DFT results

DD-PBE0 on HSE06 geometries predicts that the point defect Cu(Ga) in GaN (charge -1, spin 1/2, about Cs symmetry, nucleus: Ga with 4 N at 1.92 to 1.97 Å, 3.14 Å from the atom with the most spin, mean of 2 alike) has a quadrupole coupling eQVzz/h of ⁶⁹Ga of -9.22 MHz and a net spin on the atom (in its Voronoi cell) of 0.001 electrons.